formula  case  functional  remark  result
O-precovered Ru(0001) (θ = 0.25 ML, hcp hollows, 2×2 structure)  reaction Ru(tmm)(CO)3 → Ru(tmm)(CO)2* + CO* (Ru(tmm)(CO)3 = tricarbonyl(trimethylenemethane)ruthenium) at a full inhibitor layer of aniline (bound by aniline → C6H6N* + ½ H2; 4.0 per nm²), less one molecule per cell,, 1.76 nm² cell  r2SCAN+rVV10  not checked against measurements; a higher saddle may lie on the way; from a constrained structure, not a true saddle; the top may be a constrained point on the way into the layer  saddle-point energy relative to the isolated reactants -0.75 eV; transition-state destabilization by the inhibitor (positive if raised), inhibited minus uninhibited surface at their respective best sites 2.07 eV
clean Cu(111) surface  tris(acetylacetonato)rhodium adsorbed, 1.48 nm² cell, gas at 10 Pa  transition-state theory on rev-vdW-DF2//r2SCAN+rVV10  this method missed its lab check on desorption; a lower, reacted state exists  log10 of the equilibrium fractional coverage by the intact molecule at 250 °C, ignoring reactions -10.9
clean NiSi(010) (Pnma setting, b the shortest axis)  bis(ethylcyclopentadienyl)ruthenium adsorbed on a full inhibitor layer of butanethiol (bound by BuSH → C4H9S* + H*; 4.4 per nm²), 1.13 nm² cell, gas at 10 Pa  transition-state theory on r2SCAN+rVV10  not checked against measurements; the slab has a lower form; with estimated vibrations  log10 of the equilibrium fractional coverage by the intact molecule at 250 °C, ignoring reactions -7.2
clean, unfunctionalized surface of amorphous Al2O3  bis(ethylcyclopentadienyl)ruthenium adsorbed on a full inhibitor layer of aniline (bound by aniline → C6H6N* + H*; 2.7 per nm²), 1.11 nm² cell  transition-state theory on HSE06-D3(BJ)//r2SCAN+rVV10  not checked against measurements; one patch of a glass that a learned potential made; with estimated vibrations  k_B T² d ln k_des/dT for molecular desorption at 250 °C 1.34 eV; log10 of the rate constant for non-dissociative desorption in s⁻¹ at 150 °C 2.3; log10 of the rate constant for non-dissociative desorption in s⁻¹ at 250 °C 5.4; log10 of the rate constant for non-dissociative desorption in s⁻¹ at 350 °C 7.4
clean W(110) surface  reaction Ru(EtCp)2 → C14H17Ru* + H* (by C-H scission; Ru(EtCp)2 = bis(ethylcyclopentadienyl)ruthenium) at a full inhibitor layer of butanethiol (bound by BuSH → C4H9S* + ½ H2; 6.1 per nm²), 1.48 nm² cell, gas at 10 Pa  transition-state theory on r2SCAN+rVV10  not checked against measurements; from a constrained structure, not a true saddle; the final products' energy is unknown; with estimated vibrations  log10 of net reaction events per site per second at 150 °C, disregarding competing reactions -63.6; log10 of net reaction events per site per second at 250 °C, disregarding competing reactions -51.8; log10 of net reaction events per site per second at 350 °C, disregarding competing reactions -43.7
a-SiO2 with a surface OH coverage of 4.1 per nm²  reaction C6H15Si* + H2O → C6H16OSi + H* at a full inhibitor layer of butyl(dimethylamino)dimethylsilane (bound by SiMe2(nBu)(NMe2) + H* → SiC6H15* + C2H7N; 2.1 per nm²), 1.45 nm² cell  rev-vdW-DF2//r2SCAN+rVV10  r2SCAN+rVV10 missed its lab check on layers' densities and losses; one patch of a glass that a learned potential made; the slab has a lower form  reaction energy with the products still adsorbed, referenced to the separated reactants -0.23 eV; ΔE_r for non-interacting reactants going to non-interacting products 0.82 eV; reaction energy for desorption of the gaseous product 1.05 eV
pristine TiN(100)  MoCl5 adsorbed on a full inhibitor layer of octylphosphonic acid (bound by OctPO3H2 → PC8H18O3* + ½ H2; 5.0 per nm²), 1.78 nm² cell  optB88-vdW//r2SCAN+rVV10  not checked against measurements; the adsorbed precursor is ionized, so this holds only at about one per cell  molecular E_ads, negative for exothermic adsorption -1.12 eV
monoclinic HfO2(-111) chlorinated to 2.3 Cl/nm² at terminal sites and 6.9 Cl/nm² at bridging sites  reaction Cl* + MoF6 → F* + MoF5Cl, 1.31 nm² cell  r2SCAN+rVV10  not checked against measurements; includes the strain of a crowded layer  reaction energy with the products still adsorbed, referenced to the separated reactants -0.37 eV; ΔE_r for non-interacting reactants going to non-interacting products 0.02 eV; reaction energy for desorption of the gaseous product 0.39 eV
Mo(110), with half a layer of O in threefold hollows (2×1)  reaction HfCl4 → HfCl3* + Cl* at a full inhibitor layer of (dimethylamino)trimethylsilane (bound by SiMe3(NMe2) → SiC3H9* + C2H6N*; 1.1 per nm²), less one molecule per cell,, 1.82 nm² cell  r2SCAN+rVV10  not checked against measurements  reaction energy with the products still adsorbed, referenced to the separated reactants -2.87 eV
non-crystalline RuO2 skin on Ru(0001) carrying 3.8 OH groups per nm² (native oxide of ruthenium, modelled)  reaction O-H* + Ti(NMe2)4 → O-Ti(NMe2)3* + HNMe2 (Ti(NMe2)4 = tetrakis(dimethylamido)titanium), 1.57 nm² cell, gas at 10 Pa  transition-state theory on rev-vdW-DF2//r2SCAN+rVV10  not checked against measurements; its electronic state is in doubt; one patch of a glass that a learned potential made  E_a,des of the gaseous product at 250 °C (Arrhenius) 0.75 eV; base-10 logarithm of the product desorption rate constant in s⁻¹ at 250 °C 11.8
uncovered WC(0001) terminated by W  reaction [C6H5N]H* + HfCl4 → [C6H5N]HfCl3* + HCl at a full inhibitor layer of aniline (bound by aniline → C6H6N* + ½ H2; 3.4 per nm²), 0.88 nm² cell  optB88-vdW//r2SCAN+rVV10  not checked against measurements; from a constrained structure, not a true saddle; the layer has a lower form; the products lie above the transition state  saddle-point energy relative to the isolated reactants 0.27 eV
amorphous MoO3 with 4.1 OH per nm² (a model of molybdenum's native oxide)  reaction Ru(tmm)(CO)3 → Ru(tmm)(CO)2* + CO (Ru(tmm)(CO)3 = tricarbonyl(trimethylenemethane)ruthenium) at a full inhibitor layer of pyridine (bound by pyridine → C5H4N* + H*; 2.0 per nm²), 1.46 nm² cell  r2SCAN+rVV10  not checked against measurements; a structure isn't fully relaxed; its electronic state is in doubt; one patch of a glass that a learned potential made  transition-state energy relative to the adsorbed state 1.80 eV
bare W2N(001) isostructural with tetragonal β-Mo2N  HfCl4 adsorbed on a full inhibitor layer of (dimethylamino)trimethylsilane (bound by SiMe3(NMe2) → SiC5H14N* + ½ H2; 2.0 per nm²), less one molecule per cell,, 1.46 nm² cell, gas at 10 Pa  transition-state theory on rev-vdW-DF2//r2SCAN+rVV10  not checked against measurements; its electronic state is in doubt; the slab has a lower form; with estimated vibrations  log10 of the equilibrium fractional coverage by the intact molecule at 250 °C, ignoring reactions 0.0
bare TiC(100) vs. a-SiO2, σ(OH) = 4.1 nm⁻²  initial uptake of tricarbonyl(trimethylenemethane)ruthenium with no inhibitor, precursor at 10 Pa  transition-state theory on r2SCAN+rVV10 (no better than guessing on published processes)  this method missed its lab check on sticking probabilities; first steps on ideal surfaces, not a film's selectivity; one patch of a glass that a learned potential made; the reference surface relaxed to a lower form; the slab has a lower form; this approach missed its lab check on selectivity; uptake on TiC(100) may be too low  log₁₀ of the uptake-rate ratio of TiC(100) to SiO2 at 150 °C 7.4
Si0.5Ge0.5(100) surface in which each Si–Ge dimer has OH on Si and H on Ge, with the OH alternating between the two sides of the row  MoO2Cl2 adsorbed, 1.22 nm² cell  transition-state theory on r2SCAN+rVV10  not checked against measurements; a lower, reacted state exists; one random arrangement of the alloy  k_B T² d ln k_des/dT for molecular desorption at 250 °C 0.81 eV; log10 of the prefactor of molecular desorption in s⁻¹ at 250 °C 17.7; log10 of the rate constant for non-dissociative desorption in s⁻¹ at 150 °C 8.0; log10 of the rate constant for non-dissociative desorption in s⁻¹ at 250 °C 9.8; log10 of the rate constant for non-dissociative desorption in s⁻¹ at 350 °C 11.1; log10 of the rate constant for non-dissociative desorption in s⁻¹ at 450 °C 12.0
(0001)-oriented β-Si3N4 surface functionalized with chlorine at 6.0 atoms/nm² and NH at 6.0 groups/nm²  (cyclopentadienyl)tris(dimethylamido)hafnium adsorbed, 1.50 nm² cell, gas at 10 Pa  transition-state theory on ωB97M-V//r2SCAN+rVV10  not checked against measurements  log10 of the equilibrium fractional coverage by the intact molecule at 250 °C, ignoring reactions -8.7
uncovered cubic TaN(100) in a distorted form  reaction MoO2Cl2 → MoOCl2* + O* at a full inhibitor layer of pyridine (bound by pyridine → C5H4N* + ½ H2; 5.2 per nm²), 1.54 nm² cell, gas at 10 Pa  transition-state theory on rev-vdW-DF2//r2SCAN+rVV10  not checked against measurements; the ideal slab's distortion is peculiar to this cell; the reference layer relaxed to a lower form; with estimated vibrations  log10 of the rate constant of the reverse reaction in s⁻¹ at 400 °C 1.9
OH-covered wurtzite CoO(0001) (5.7 bridging OH/nm²) as a model for the native oxide on Co  reaction Ru(tmm)(CO)3 → Ru(tmm)(CO)2* + CO (Ru(tmm)(CO)3 = tricarbonyl(trimethylenemethane)ruthenium) at a full inhibitor layer of butanethiol (bound by BuSH + OH* → C4H9S* + H2O; 5.7 per nm²), 1.40 nm² cell, gas at 10 Pa  transition-state theory on r2SCAN+rVV10  not checked against measurements; a structure isn't fully relaxed; from a constrained structure, not a true saddle; with estimated vibrations  base-10 logarithm of the Arrhenius A factor for reaction from the adsorbed precursor state in s⁻¹ at 250 °C 13.0; log10 of the first-order rate constant for reaction of the adsorbed species, in s⁻¹, at 250 °C -62.0
bare Pt(111)  reaction Ru(tmm)(CO)3 → C7H5O3Ru* + H* (by C-H scission; Ru(tmm)(CO)3 = tricarbonyl(trimethylenemethane)ruthenium) at a full inhibitor layer of pyridine (bound by pyridine → C5H4N* + ½ H2; 4.2 per nm²), less one molecule per cell,, 1.67 nm² cell  rev-vdW-DF2//r2SCAN+rVV10  not checked against measurements; the inhibitors move aside, over an unknown barrier  reaction energy with the products still adsorbed, referenced to the separated reactants -1.03 eV
hydroxylated rutile SnO2(110) (4.7 terminal and 4.7 bridging OH per nm²)  reaction O-H* + Ru(dmbd)(CO)3 → O-Ru(CO)3(dmbd·H)* (Ru(dmbd)(CO)3 = tricarbonyl(2,3-dimethylbutadiene)ruthenium), 1.29 nm² cell  rev-vdW-DF2//r2SCAN+rVV10  r2SCAN+rVV10 missed its lab check on barriers; other bonds change too; sensitive to the slab's thickness; the saddle may be that of another motion  transition-state energy relative to the adsorbed state 1.16 eV; saddle-point energy relative to the isolated reactants 0.63 eV
bare Rh(111)  reaction MoCl5 → MoCl4* + Cl* at a full inhibitor layer of (dimethylamino)trimethylsilane (bound by SiMe3(NMe2) → SiC5H14N* + ½ H2; 2.0 per nm²), 0.99 nm² cell  r2SCAN+rVV10  an unconfirmed saddle; r2SCAN+rVV10's magnetism here may be an artefact; the inhibitors move aside, over an unknown barrier  d_TS(Mo–Cl), reacting atoms 3.09 Å; d_TS(Mo–Rh), reacting atoms 2.31 Å; d_TS(Cl–Rh), reacting atoms 2.37 Å
clean Co(0001) surface  reaction [C6H5N]H* + CoCp(CO)2 → [C6H5N]Co(CO)2* + CpH (CoCp(CO)2 = dicarbonyl(cyclopentadienyl)cobalt) at a full inhibitor layer of aniline (bound by aniline → C6H6N* + ½ H2; 2.0 per nm²), less one molecule per cell,, 1.47 nm² cell  r2SCAN+rVV10  other bonds change too  d_TS(H–C), reacting atoms 1.31 Å; d_TS(Co–N), reacting atoms 1.98 Å; d_TS(N–H), reacting atoms 1.39 Å; reacting cobalt–carbon distance at the transition state, shortest of 5 2.28 Å; largest of 5 reacting Co–C interatomic distances at the saddle point 3.47 Å
amorphous WO3 with 4.1 OH per nm² (a model of tungsten's native oxide)  reaction O-[C5H13O2Si]* + MoO2Cl2 → O-MoOCl2(O[C5H13O2Si])* at a full inhibitor layer of trimethoxy(propyl)silane (bound by Si(nPr)(OMe)3 + H* → SiC5H13O2* + CH4O; 2.0 per nm²), less one molecule per cell,, 1.46 nm² cell  rev-vdW-DF2//r2SCAN+rVV10  not checked against measurements; one patch of a glass that a learned potential made  reaction energy with the products still adsorbed, referenced to the separated reactants -0.03 eV